First-principles data

According to r²SCAN, C on Si's site next to interstitial Fe in diamond cubic Si (Fd-3m) (net spin 3 μB at charge +1 and 2 μB at charge 0, in a metastable form at charge +1) (remark: the pair isn't bound at some charges; from an extrapolated curve; such barriers missed their lab check, and real ones can be far lower) has a classical capture barrier from the configuration-coordinate curves (electron capture at charge +1) of 0.54 eV and a classical capture barrier from the configuration-coordinate curves (hole capture at charge 0) of 0.03 eV.
According to r²SCAN, sigma-5 (210)[001] symmetric tilt grain boundary in fcc Rh with Hf impurity (solute on the Rh site 1.8 Å away from the interface plane, boundary area of 0.81 nm² per solute atom) (remark: this method missed its lab check) has a segregation energy from a substitutional site in bulk Rh (negative if bound) of -0.46 eV.
According to ωB97M-V/C-PCM//B3LYP-D4, aqueous-phase Si-N cleavage by HF + HCl in SiH(OH)₂-NHSiH₃ (SiN cluster model) (3 additional explicit water molecules, 1 M preassociated etchant, associative pathway) (remark: this method missed its lab check) has a Gibbs energy of the reactant complex relative to the separated reactants (25 °C) of -0.6 kJ/mol, a Gibbs energy of the first transition state relative to the separated reactants (Si-F forms and H transfer, 25 °C) of 17.8 kJ/mol, a Gibbs energy of the intermediate relative to the separated reactants (adduct, 25 °C) of -24.4 kJ/mol, a Gibbs energy of the second transition state relative to the separated reactants (Si-N breaks, 25 °C) of -23.4 kJ/mol and a Gibbs energy of the product complex relative to the separated reactants (25 °C) of -85.7 kJ/mol.
At the rev-vdW-DF2 level, the band of the antisymmetric Si-C stretch of CH3 bonded to Si (mixed with the rock of CH3 bonded to Si; 2 modes per cell) at the reacting site after the step SiMe3(NMe2) → SiMe3* + NMe2* on adsorbate-free monoclinic HfO₂(1̄11) (1.3 nm² supercell) (remark: not checked against measurements; the product may have lower forms) shows an infrared intensity (per cell, field normal to the surface) of 0.2 km/mol.
At the optB88-vdW//rev-vdW-DF2 level, the reaction Ir(MeCp)(chd)* + O* → Ir(cyclo[C(CH2)CHCHCHCH])(chd)* + OH* on Ir(100) (chd: 1,3-cyclohexadiene) (remark: the same calculation in rev-vdW-DF2 missed its lab check; an adsorbate's ring lies on the surface, and has nearly left its metal) shows an activation barrier from the separately adsorbed reactants of 1.01 eV.
According to r²SCAN+rVV10, an O vacancy near the interface of amorphous Al2O3 on amorphous SiO2 (6.1 Å into the amorphous SiO2 from interface 1, total charge 0, reaction: among the atoms of Si-Si + H2O, a step that breaks O-H and forms Si-H) (remark: one path at one site in one model; a more direct path may be much lower; may include a change elsewhere in the stack; the top is that of the reactants' approach, before the bond breaks; the bond breaks after this top; not checked against measurements) has an energy of the transition state relative to the neutral site alone and H2O in the gas of -0.66 eV.
According to r²SCAN, a Ga atom (bonded to 4 O; 3.74 Å from the defect) at interstitial H (charge -1; as a hydroxyl; nearest metals Ga at 2.5 Å, Ga at 2.8 Å, Ga at 2.8 Å, Ga at 2.8 Å and Zn at 3.2 Å) in a-GaZnO (Ga:Zn = 5:1) (remark: such values missed their lab check; a learned potential made the glass; metals trap two of the electrons) has a quadrupole coupling C_Q of ⁷¹Ga of -28.9 MHz and a field-gradient asymmetry η of 0.56.
According to r²SCAN+rVV10, the short-circuited TiN(111)/Pca2_1-ZrO₂(001)/TiN(111) heterostructure with each electrode terminated by its Ti plane (8 cation planes thick, rock-salt TiN strained to fit the film, abrupt single-domain model, polarization counted from cubic fluorite, with 1/2 O added for each outermost cation at its top interface, polarized away from the top interface, at the interface that the polarization points toward) (remark: not checked against measurements; the film reconstructed here) has a distance from the film's outermost cations to the electrode's first plane of 2.60 Å, a buckling of the electrode's first plane of 0.27 Å, a Bader charge of the nearer half of the electrode of 5.75 e/nm², a mean Bader charge of the film's outermost O of -1.42 e and a greatest height of the film's O beyond its outermost cations of 1.52 Å.
According to PBEsol on rescaled r²SCAN geometries, a self-supporting film (orientation (101̄1), thickness 0.78 nm) of hexagonal tantalum disilicide (TaSi₂) (P6₂22, no. 180) (20-atomic-layer slab with two Si-terminated surfaces, each cleaved 0.67 Å above the underlying Si layer) (remark: not checked against measurements) has an excess energy over the bulk crystal (0 K, surplus atoms referred to diamond Si) of 0.507 eV/atom and an excess energy per nominal surface area (0 K, surplus atoms referred to diamond Si) of 2.20 J/m².
According to HSE06 on r²SCAN geometries, an O atom (bonded to 2 In and 2 Ga; 2.89 Å from the defect) at interstitial H (charge +1; as a hydroxyl; nearest metals Ga at 2.4 Å, In at 2.6 Å, Ga at 2.7 Å, Ga at 2.7 Å and In at 3.2 Å) in amorphous mixed oxide of indium, gallium and zinc in the atomic proportions 3:2:1 (remark: such values missed their lab check; a learned potential made the glass) has a quadrupole coupling C_Q of ¹⁷O of 3.11 MHz.
At the rev-vdW-DF2 level, the band of the rock of CH3 bonded to N (mixed with the antisymmetric deformation of CH3 bonded to N; the highest in wavenumber of 3 such; 4 modes per cell) at the reacting site after the step Ti(NMe2)4 → Ti(NMe2)3* + NMe2* on pristine Ru(0001) slab (1.0 nm² supercell) (remark: such values missed their lab check in r2SCAN+rVV10; the product may have lower forms) shows a harmonic wavenumber (intensity-weighted mean) of 1216 cm-1.
According to transition-state theory on rev-vdW-DF2//r²SCAN+rVV10, the reaction SbH* → Sb* + H* (decomposition of an adsorbed fragment; the group's H moves to a surface Ge atom that is bonded to its site) bridging neighbouring atoms of two dimers in one row (Si and Si) on otherwise clean Si₀.₅Ge₀.₅(001)(2×1) of an unrelaxed epilayer lattice-locked to silicon, −2.0% biaxial strain (surface cell area 2.36 nm²) (remark: r2SCAN+rVV10 missed its lab check on barriers; one random arrangement of the alloy; the reference surface relaxed to a lower form) has a log10 of the rate constant of crossing the barrier in s⁻¹ (400 °C) of 8.7, a log10 of the rate constant of crossing the barrier in s⁻¹ (600 °C) of 9.6, a log10 of the rate constant of crossing the barrier in s⁻¹ (800 °C) of 10.2 and a log10 of the rate constant of crossing the barrier in s⁻¹ (1000 °C) of 10.6.
According to HSE06, vacant O site near the junction of GeO₂ with the (001) surface of Ge (site in the amorphous GeO₂ film, 0.4 Å off interface 1, CN = 2 (Ge)) (remark: one site in one model; one charge is only metastable; this method missed its lab check; includes rebonding) has a vertical level above valence band of Ge (charge +1 to 0) of 0.57 eV, a relaxation energy after the vertical transition (charge +1 to 0) of 0.99 eV and a mass-weighted displacement ΔQ between the charge states (+1/0) of 21.6 amu^½ Å.
At the r²SCAN molecular dynamics level, one impact of a neutral 25 eV Cl atom on amorphous SiO₂ with free OH at a surface density of 1.4 groups/nm² (incidence along the surface normal, impact parameter 0.34 Å with respect to O at 0.6 Å depth and 1.46 Å with respect to Si at 1.2 Å depth, surface temperature 0 K, depth counted downward from the top host atom) (remark: one trajectory, not a mean; a learned potential made the glass) shows a gain in potential energy (at 0.8 fs) of -0.07 eV, a gain in potential energy (at 6.2 fs) of -0.15 eV, a gain in potential energy (at 11.5 fs) of 0.32 eV, a gain in potential energy (at 17.2 fs) of 5.06 eV, a gain in potential energy (at 22 fs) of 8.52 eV and a gain in potential energy (at 25 fs) of 7.25 eV.
According to r²SCAN+rVV10//rev-vdW-DF2, the reaction Mo(CH2CHCH2)Cp(CO)2* + O* → Mo(cyclo[CCHCHCHCH])(CH2CHCH2)(CO)2* + OH* on Mo(110) precovered with 9.1 O per nm² (1.75 nm² surface supercell) (remark: the same calculation in rev-vdW-DF2 missed its lab check on clean surfaces' barriers) has an activation barrier from the separately adsorbed reactants of 1.88 eV.
According to CCSD(T) with measured sublimation enthalpies and rev-vdW-DF2's formation energy of the solid, the reaction MoBr₄(g) + 12 SiH₂Cl₂(g) → MoSi₂(s) + 8 SiHCl₃(g) + 2 SiBr₂(g) + 8 H₂(g) has a reaction enthalpy at 298 K of -2.48 eV.
According to r²SCAN+rVV10, B3-type GaN with cation-site occupancies of 8.33% Mg and 8.33% Ge (relaxed lattice parameters and positions (zero stress), one Ga₄₀Mg₄Ge₄N₄₈ SQS, no configurational averaging) has an effective coordination number of Ga of 4.0, a mean bond length of Ga of 1.944 Å, an effective coordination number of Ge of 4.0, a mean bond length of Ge of 1.878 Å, an effective coordination number of Mg of 4.0 and a mean bond length of Mg of 2.033 Å.
At the HSE06 level, a Ce dopant on an Al site in monoclinic ordered Sc₀.₁₂₅Al₀.₈₇₅N (Cm, no. 8) (chemically ordered alloy, 2a site, 4 N neighbors, mean bond length 1.91 Å) (remark: not checked against measurements) shows a zero phonon line (electron capture at charge +1) of 2.85 eV, a relaxation energy (electron capture at charge +1) of 0.70 eV, a mean phonon energy (electron capture at charge +1) of 81 meV, a lower bound on the Huang Rhys factor (electron capture at charge +1) of 8.7, a classical barrier to nonradiative capture (electron capture at charge +1) of 1.64 eV and an emission peak if radiative (electron capture at charge +1) of 2.15 eV.
At the r²SCAN+rVV10 level, CO on Ge(100)-(2×1) bearing a SH–H pair on every dimer in the same-side (non-alternating) arrangement along the row (coverage 0.78 × 10¹⁴ cm⁻², molecular state) shows a deformation energy of the surface of 0.02 eV, a deformation energy of the adsorbate of 0.00 eV, an interaction energy of the deformed adsorbate and surface of -0.16 eV, a nonlocal dispersion term of the adsorption energy of -0.10 eV, a zero-point energy change on adsorption of 0.03 eV and a highest harmonic wavenumber of the adsorbate of 2179 cm-1.
According to r²SCAN-D4//ωB97X-D3(BJ), the protonolysis reaction MoO₂I₂(g) + H₂O₂(g) → MoO₂(OOH)I(g) + HI(g) (remark: the same calculation in ωB97M-V missed its lab check on activation energies) has an activation enthalpy at 298 K (from separated reactants, singlet path) of 22.0 kJ/mol.
At the r²SCAN level, an O atom (neighbours Zn at 1.95 Å (which has 4 O), In at 2.06 Å (5 O), In at 2.13 Å (4 O); 2.65 Å from the defect) at an O vacancy holding two H (charge 0; as two H on metals; the missing O was bonded to 2 In and 2 Zn; nearest metals Zn at 1.9 Å, In at 2.4 Å, Zn at 2.6 Å, In at 2.8 Å and Zn at 3.0 Å) in a-InZnO (In:Zn = 1:2) (remark: not checked against measurements; a learned potential made the glass; with the core hole its sign may differ) shows an initial-state O 1s binding-energy shift (relative to its element's mean in the defect-free film) of -0.60 eV and an initial-state O 1s binding-energy shift (relative to the same atom without the defect) of -0.60 eV.
According to ωB97X-D3(BJ), gaseous Mg(iPr)2⁻ (doublet, anion of: diisopropylmagnesium) has a Mg-C distance (center to ligand) of 2.173 Å and a C-Mg-C angle of 115 degrees.
According to r²SCAN, In diffusing by the vacancy mechanism in hexagonal niobium disilicide (NbSi₂) (P6₂22, no. 180) (substituting for Si, as a complex with a vacant Si site) has a Bader charge of In (in the lowest state) of 0.04 e, a magnetic moment of In (in the lowest state) of 0 μB, a relaxation volume (in the lowest state) of 7.7 Å³, a shortest In-Nb distance (in the lowest state) of 2.69 Å and a shortest In-Si distance (in the lowest state) of 2.71 Å.
At the r²SCAN+rVV10//rev-vdW-DF2 level, Co(CO)₃(NO) adsorbed on Si-terminated CoSi₂(111) precovered with 8.1 Cl per nm² (1.12 nm² surface supercell) (remark: the same calculation in rev-vdW-DF2 missed its lab check on clean surfaces; the surface itself rearranges) shows an adsorption energy (negative if bound) of -0.35 eV and a change in adsorption energy from the clean surface (positive if weaker) of 0.11 eV.
At the RPBE on rescaled r²SCAN geometries level, interstitial P in TiAlN2 (I41/amd) (another low site, P takes a site of N and pushes that atom out, P next to 3 Al and 3 Ti and 2 N, host N displaced off the lattice sites, 0.08 Å from the nearest ideal N site) (remark: not checked against measurements; the small cell strains the interstitial, raising its energy) shows a relative energy (above r2SCAN's most stable site, which has P next to 3 Al and 3 Ti and 2 N, host N displaced off the lattice sites; without zero-point energy) of 0.13 eV.
According to r²SCAN, an In atom (bonded to 4 O; 3.53 Å from the defect) at an O vacancy holding two H (charge +2; as one H on metal and a hydroxyl; the missing O was bonded to 1 In, 1 Ga and 2 Zn; nearest metals Ga at 1.9 Å, Zn at 2.0 Å, In at 2.6 Å, Ga at 3.3 Å and Zn at 3.5 Å) in amorphous In-Ga-Zn oxide (In:Ga:Zn = 1:1:4) (remark: such values missed their lab check, which had only other elements; a learned potential made the glass; the structure isn't a minimum in HSE06) has a quadrupole coupling C_Q of ¹¹⁵In of -174 MHz and a field-gradient asymmetry η of 0.41.
At the HSE06 level, a complex of a Ti dopant on an Al site and a H interstitial in aluminium nitride (AlN) (charge +1, spin 1/2, about Cs symmetry, nucleus: Al with 4 N at 1.88 to 1.90 Å, 3.21 Å from the atom with the most spin) (remark: this charge is never the stable one) shows a quadrupole coupling eQVzz/h of ²⁷Al of -1.64 MHz, a field-gradient asymmetry η of 0.14, a net spin on the atom (in its Voronoi cell) of 0.008 electrons, a net s spin on the atom (in its PAW sphere) of 0.002 electrons, a net p spin on the atom (in its PAW sphere) of 0.003 electrons and a net d spin on the atom (in its PAW sphere) of 0.001 electrons.
According to B3LYP-D4/C-PCM, H₃O⁺-mediated Nb–O bond hydrolysis in NbO(OH)₂–ONbO(OH)₂ (Nb₂O₅ cluster model) in aqueous solution (3 extra explicit H2O, [etchant] = 1 M, hydrolysis pathway) (remark: this method missed its lab check; the metal has fewer neighbors than in many solids, so may react far more easily than its film; the metal may hold too few waters; ωB97M-V's barriers on metals are below measured ones; forms with a further bridge, which can be much lower, were left out) has a Gibbs energy rise at 25 °C (between the two points that set ωB97M-V's barrier) of 26.7 kJ/mol.
According to PBEsol on HSE06 geometries, a complex of a C dopant on an O site and a Ga dopant on an Al site in corundum (aluminum(III) oxide) (charge +1, spin 1/2, about C1 symmetry, nucleus: Ga with 5 O at 1.89 to 2.11 Å and 1 C at 2.01 Å, part of the defect, 2.01 Å from the atom with the most spin) (remark: this charge is never the stable one) has a quadrupole coupling eQVzz/h of ⁶⁹Ga of -26.9 MHz and a net spin on the atom (in its Voronoi cell) of 0.030 electrons.
At the r²SCAN+rVV10 level, ferroelectric orthorhombic (Pca2_1) ZrO₂(111) sandwiched between short-circuited Pd(111) electrodes (6 cation layers, mismatch taken up by straining the fcc Pd, abrupt interfaces, no domain walls, P = 0 taken at cubic fluorite) (remark: not checked against measurements) shows an out-of-plane zero-field polarization of the structure in the film's middle (counted from cubic fluorite) of 30.1 μC/cm², an electric displacement field in the film's middle of 29.6 μC/cm², an out-of-plane strain in the film's middle (relative to the bulk at the same in-plane lattice) of 0.0 % and a mean out-of-plane polar cation-anion offset in the bulk of 0.17 Å.
At the PBEsol ΔSCF on HSE06 geometries level, a C atom (bonded to 4 Si at 1.87 to 1.90 Å; 2.4 Å from the defect's centre; 3.3 Å into the 4H-SiC from the interface at the C face (000-1) of 4H-SiC) at interstitial H (charge 0; spin moment 1 μB; 2.1 Å into the 4H-SiC from the interface at the C face (000-1) of 4H-SiC) in a stack of nitrided SiO₂ on the (0001) and (000-1) faces of 4H-SiC (remark: atoms' shifts narrowly missed their lab check; one small model of the interface) shows an initial-state part of the C 1s shift (relative to the mean line inside the 4H-SiC without the defect) of 0.05 eV and a final-state (screening) part of the C 1s shift (relative to the mean line inside the 4H-SiC without the defect) of 0.01 eV.
At the harmonic transition-state theory on RPBE//rev-vdW-DF2 level, the reaction Al(CH3)2Cl* → Al(CH3)Cl* + CH3* on Al-terminated RuAl(100) precovered with 2.5 (EtCp) per nm² (1.61 nm² surface supercell) (remark: the barrier may be too high, as the path starts above the reactants' lowest state; the saddle has no imaginary mode on a rigid slab; the layer rearranges into a higher form than its reference, and a lower one may exist; the search may have missed a lower arrangement of the layer; may be too fast, as any rise to the separated fragments isn't counted) shows a log10 of the reaction probability per collision from the gas (300 °C, if the layer doesn't block it) of -26.5.